Calculated properties

crystal  symmetry  case  functional  calculated band gap [eV]
CrGa  Pm-3m  uniaxial strain ε = +0.8% along [111]  MS0  0.00
copper(I) tetracyanoborate  P-43m  -  GW (G0W0@r2SCAN)  5.08